crystal; symmetry; case; method; remark; result
hexagonal La2O3; P-3m1; Ge on La's site next to Zr on La's site, charge -2, atom: O with 1 Zr at 2.03 Å and 2 La at 2.32 to 2.33 Å, 2.0 Å from the defect; PBEsol ΔSCF on r2SCAN geometries; such values missed their lab check; "O 1s XPS chemical shift vs. the equivalent site in the defect-free crystal -0.14 eV; O 1s binding energy minus its site-averaged value in the defect-free lattice -0.01 eV"
copper dialuminide; I4/mcm, No. 140; C16 structure, uniaxial tension along [110], all other stress components relaxed; DFT (r2SCAN); "the structure may change to another form before the highest stress; past the first instability in r2SCAN"; "smallest aluminum–aluminum separation at maximum stress between atoms that were neighbours at zero strain 2.65 Å; max. Al-Al interatomic distance at max. stress (zero-strain neighbor list) 3.36 Å; shortest Cu–Al bond length at peak stress among bonds present in the unstrained crystal 2.55 Å; length of the longest original Cu–Al bond at the stress maximum 2.96 Å; smallest copper–copper separation at maximum stress between atoms that were neighbours at zero strain 2.38 Å; max. Cu-Cu interatomic distance at max. stress (zero-strain neighbor list) 2.38 Å"
beta-Ga2O3; C2/m; Be on Ga's site next to a vacancy of O, charge -1, on the O site with 3 Ga at 1.84 to 1.94 Å and the Ga site with 6 O at 1.94 to 2.07 Å; DFT (r2SCAN); the vacancy's electrons may be shared out unevenly; "q_Bader(Ga) for one atom 3.5 Å from the defect center 1.91 e; q_Bader(Ga) for one atom 3.6 Å from the defect center 1.91 e; q_Bader(O) averaged over 2 atoms 3.7 Å from the defect center -1.30 e; q_Bader(O) for one atom 3.9 Å from the defect center -1.31 e; q_Bader(Ga) for one atom 4.0 Å from the defect center 1.89 e; q_Bader(O) averaged over 2 atoms 4.1 Å from the defect center -1.31 e"
distorted cubic TaN(100) without adsorbates; -; "surface Ta atom (bonded to 5 N, and to O of the adsorbate; 0.4 Å below the adsorbate-free surface's top heavy atom) beside reacted SiMe3(OMe) (split into C3H9Si (on N) and CH3O (on Ta)), at a coverage of 0.65/nm²"; r2SCAN+rVV10; "the thin slab distorts; the surface is metastable, as it has a lower form; other products may be lower"; "smallest bond length d(Ta–N) 2.21 Å; maximum Ta–N bond length 2.37 Å; bond length between surface Ta and adsorbate O 1.95 Å"